Simulation summary

ilmenite-type MgSnO₃, (0001)-plane biaxial strain: -1.5%, cell clamped out of plane
functional: WC
mh* (harmonic average over directions): 1.855 mₑ
strain energy: 6.641 meV atom⁻¹
average in-plane stress (tensile positive): -6.363 GPa

CsInCl₂ (space group Cmcm, No. 63)
functional: DFT (PBEsol)
mh* (harmonic average over directions): 0.578 mₑ